Cu substituting for Au (5-fold site) in YAu2Al4Si (P4/nmm) (1 in 8) was studied in r2SCAN, where its density of electronic states g(E) within roughly 0.4 eV on either side of the Fermi level equals 0.201 states/eV per atom.
Within r2SCAN, As_Te in K₂Na₂SeTe (No. 99) (1 in 8) (remark: doubtful) is found to have a highest spin magnetic moment among all atomic sites of 0.554 Bohr magnetons.
Hf_Y (next to 3 S, 1 Se and 2 Si) in S₂SeSiY₄ (No. 10) (1 in 16) was studied in BEEF-vdW (remark: doubtful: it includes the strain energy of another functional's geometry), where its substitution energy equals 1.59 eV.
Ca2Rh4GaSn3 (C222) was studied in PBEsol, where its density of electronic states g(E) within roughly 0.4 eV on either side of the Fermi level equals 0.498 states/eV per atom.
Within EV93, BiSbS3 (C2/m) is found to have a direction-averaged hole mass m_h (harmonic mean) of 3.814 m₀.
Within HSE06, a slab cut parallel to the (110) plane of Cs₂F₆TlV (about 13 Å thick, with Cl for the outermost F) is found to have a calculated E_g of 2.79 eV.
Within PBEsol, In₈NP₇ (No. 156) is found to have a formation energy of -0.14 eV/atom.
Zr_Ti in NTi₃Zn₃ (No. 227) (1 in 12) was studied in HSE06, where its density of electronic states g(E) within roughly 0.4 eV on either side of the Fermi level equals 0.511 states/eV per atom.
The (0 0 1) facet of Fe₂GeO₅ (No. 63) (14.2 Å film) was studied in r2SCAN, where its net magnetization equals 1.09 μ_B/atom.
Neutral v_Y (site 1 of 2) in Pd₁₂VY₃ (No. 123) (32-atom cell, from the pure elements) was studied in r2SCAN+rVV10, where its E_form equals 5.65 eV.
Within rVV10, a neutral S vacancy (site 4 of 5) in ZrSn3S5Se3 (P3m1) (36-atom cell, from the pure elements) is found to have an E_form of 1.20 eV.
Within BLYP, a neutral Li vacancy (next to 8 Li) in Li3Tl (Fm-3m) (32-atom cell, Li-rich) (remark: doubtful: it includes the strain energy of another functional's geometry) is found to have an E_form of 0.58 eV.
Neutral Asᵢ in Al₇As₆Sb (No. 160) (42-atom cell, from the pure elements) was studied in MS1 (remark: doubtful: it includes the strain energy of another functional's geometry), where its E_form equals 3.06 eV.
Neutral V_Pd (next to 2 Au, 6 Pd and 4 Zn) in Au₂Pd₅Zn₂ (No. 12) (36-atom cell, from the pure elements) was studied in r2SCAN, where its E_form equals 0.94 eV.
Within r2SCAN+SOC, Sr5Tl3 (Fmmm) is found to have a density of electronic states g(E) within roughly 0.4 eV on either side of the Fermi level of 0.916 states/eV per atom.
The (101̄0) facet of Ga₃RhSc₂ (No. 194) (4.5 Å film) was studied in PBEsol, where its E_vac − E_F equals 3.43 eV.
Within HSE03, the (1 0 0) facet of FeScZr₂ (No. 62) (9.4 Å film) is found to have a density of electronic states g(E) within roughly 0.2 eV on either side of the Fermi level of 0.882 states/eV per atom.
Within rMS-RPBEl, the (0 1 0) facet of F₄LiV (No. 65) (10.0 Å film) (remark: doubtful: it includes the strain energy of another functional's geometry) is found to have a specific surface energy of -0.04 J m⁻².
Within revTPSS, neutral V_As (site 1 of 3) in Al₆As₅P (No. 115) (48-atom cell) is found to have a highest spin magnetic moment among all atomic sites of 0.056 Bohr magnetons.
AgHfS₄Sc (No. 74) was studied in HSE06, where its calculated E_g equals 1.58 eV.
LiCaCoH6 (F-43m) was studied in vdW-DF-C09, where its bulk modulus K equals 55 GPa.
The (001) surface of MnTiF6 (Fm-3m) (11.9 Å film) was studied in PBEsol, where its IP equals 6.23 eV.
Ir₅Mo₄V (No. 123) was studied in PBEsol, where its formation energy equals -0.34 eV/atom.
Within PBEsol+DMFT, neutral Si_Mn (next to 9 Mn and 3 Si) in Mn₅Si (No. 189) (36-atom cell) is found to have a largest lasting magnetic moment of any d shell in the paramagnetic regime of 0.803 Bohr magnetons and a max. d-shell μ_inst of 2.135 Bohr magnetons.